DFT results

With HSE06 hybrid DFT, we obtain for AlY₃O₆ (#36) a lattice parameter a of 8.805 angstrom, a b-axis lattice constant of 11.04 angstrom and a lattice parameter c of 5.341 angstrom.
Calculations on F substituting for B (site 2 of 6) in Na3B20 (P2/m) (1 in 40) with SevenNet-l3i5 (machine-learned potential) yield a ΔE_sub of -0.1 eV.
Calculations on a Ni₂PdCo₃(1 0 1) slab (#123) (4.9 Å slab) with GGA-PBEsol yield a work function φ of 4.9 eV.
With r2SCAN meta-GGA, we obtain for a neutral Zn vacancy (site 4 of 4) in Mg4Zn4S7Se (Pm) (32-atom cell) a total magnetic moment per cell of 2 μB and a maximum site-projected spin moment of 0.493 μB.
With HSE06 hybrid DFT, we obtain for Ga₃In₅ (#69) a mean atomic volume of 24 A^3/atom.
Calculations on HfAuZn4 (P6/mmm) with GGA-PBEsol yield a DOS within ~0.2 eV of E_F of 0.356 states/eV per atom, a Voigt–Reuss–Hill shear modulus of 49.55 GPa, a Hill-averaged Young's modulus of 131.3 GPa, a C11 of 216.9 GPa, a C12 of 80.85 GPa and a C13 of 81.15 GPa.
Calculations on a neutral Te-on-S antisite (site 6 of 6) in Hf3Zr2S6Te4 (P1) (30-atom cell) with r2SCAN+D3(BJ) yield a mean outward NN displacement Δr around the defect of 0.074 angstrom and a max. displacement of host atoms of 0.109 angstrom.
With GGA-PBEsol, we obtain for the (001) surface of RbHgSbSe3 (P21/c) (8.4 Å film) an EA of 2.9 eV.
Calculations on Y5Hf3N8 (R-3m) with TM yield a DOS within ~0.4 eV of E_F of 0.192 states/eV per atom.
Calculations on a neutral potassium vacancy (V_{K}) in InKSbH (#160) (52 atoms per supercell) with r2SCAN meta-GGA yield a mean outward NN displacement Δr around the defect of 0.129 angstrom and a max. displacement of host atoms of 0.135 angstrom.
Calculations on Al₂Ag₂S₃Te (#5) with GGA-PBEsol yield a Voigt–Reuss–Hill shear modulus of 18.86 GPa, a Hill-averaged Young's modulus of 51.56 GPa, a maximum phonon frequency at Γ (simulation cell) of 424.9 cm^-1, a VRH Poisson's ratio of 0.367, an isotropic aggregate V_P of 4.457 km/s and an isotropic aggregate V_S of 2.044 km/s.
Calculations on a neutral zirconium vacancy (V_{Zr}) in ZrMg₂O₄ (#12) (42-site supercell, all Δμ = 0 relative to the elemental phases) with LAK (remark: doubtful: it includes the strain energy of another functional's geometry) yield an E_form of 17.2 eV.
With GGA-PBEsol, we obtain for a Ba₃Se₂Po(10-10) slab (#164) (12.3 Å slab) a calculated direct band gap of 1.232 eV.
Calculations on a SnSiGe₂(0 1 0) slab (#26) (H-capped slab of thickness 14.2 Å) with r2SCAN meta-GGA yield a valence band maximum below the vacuum level of 4.3 eV.
Calculations on LiBC (P63/mmc) with r2SCAN meta-GGA yield a mean atomic volume of 8 A^3/atom.
With HSE06 hybrid DFT, we obtain for a (001) film of Ni₄Pt₅ (~8 Å thick ({210} of the parent cubic lattice), outermost Ni replaced by Cu) a calculated band gap of 0.0 eV.
Calculations on an In₃B₂PAs₄(1 0 0) slab (#44) (7.6 Å slab) with GGA-PBEsol yield a work function φ of 4.5 eV.
With optB88-vdW, we obtain for a neutral Ba vacancy in BaPdSb2 (P21/m) (32-atom cell) a DOS within ~0.4 eV of E_F of 0.442 states/eV per atom.
With HSE06 hybrid DFT, we obtain for TiHfFeLiO₆ (#146) a mean atomic volume of 11 A^3/atom.
With HSE06 hybrid DFT, we obtain for Ga₂MnSbO₈ (#65) a maximum site-projected spin moment of 2.877 μB.
Calculations on a (001) film of AlY₃Se₂ (ca. 13 Å thick, in the ordered crystal's own setting, outermost Y sites occupied by Lu) with HSE12s yield a calculated band gap of 0.0 eV.
Calculations on neutral interstitial nitrogen (Nᵢ) in GaPd₁₂Mg₃ (#123) (32 atoms per supercell) with r2SCAN meta-GGA yield a max. displacement of host atoms of 0.116 angstrom.
With HSE06 hybrid DFT, we obtain for a (110) film of Zn₂Mg₃Sr₄ (ca. 8 Å thick, in the ordered crystal's own setting, outermost Zn sites occupied by Cd) a DOS within ~0.2 eV of E_F of 0.810 states/eV per atom.
Calculations on a GaCoSc₂(1 1 0) slab (#225) (9.0 Å slab) with GGA-PBEsol (remark: not the ground state) yield a calculated band gap of 0.0 eV.